Calculated properties

Calculations on a surface O atom (bonded to Si, and to Hf of the adsorbate; 0.4 Å below the adsorbate-free surface's top heavy atom) beside the adsorbed product of the step O-Hf(OiPr)3* + H2O → O-Hf(OH)(OiPr)2* + iPrOH (earlier: Hf(OiPr)4 monomer binds at O-H and loses OiPr as iPrOH) on OH-terminated α-cristobalite SiO2(101) bearing 4.9 single Si–OH groups per square nanometer (surface coverage 0.61 nm⁻²) with HSE06 ΔSCF on r2SCAN+rVV10 geometries (remark: its lab check passed, but had no case like this; the product may have lower forms) yield a core-level O 1s binding energy (from the vacuum level of the adsorbate-free surface, calibrated to one measured line) of 536.95 eV and a core-level O 1s binding-energy shift (relative to the substrate's own line) of -1.00 eV.